defect complex of an oxygen vacancy and an added fluorine atom near the a-HfO₂/a-InGaZnO₄ heterointerface, within non-crystalline InGaZnO₄, 1.0 Å from interface no. 1 by TASK (remark: one site in one model; shallow levels aren't counted; includes a wider rearrangement of the stack) => stable defect charge from VBM to CBM of amorphous InGaZnO₄ 1 e
near-interface Al_Ga in an a-SiO₂/a-InGaZnO₄ stack, within non-crystalline InGaZnO₄, 0.3 Å from interface no. 1 by r2SCAN (remark: one site in one model; shallow levels aren't counted) => stable defect charge from VBM to CBM of amorphous InGaZnO₄ 0.00 e
near-interfacial V_O defect containing 2 added F atoms, a-Al₂O₃ on a-InGaZnO₄, within non-crystalline Al₂O₃, 0.4 Å from interface no. 2 by HSE06 (remark: one site in one model; shallow levels aren't counted; includes a wider rearrangement of the stack) => stable defect charge from VBM to CBM of amorphous InGaZnO₄ 0.00 e